tetragonal BPO4 (100)/anti-Ruddlesden-Popper Ca4P2O (001) interface by r2SCAN+rVV10 -> separation work 0.359 J m-2, shortest interatomic distance across the interface 2.46 Å, interface dipole -0.260 eV